First-principles data

compound	symmetry	functional	average electron effective mass [m_0]
IrTeBr	No. 160	rVV10	0.64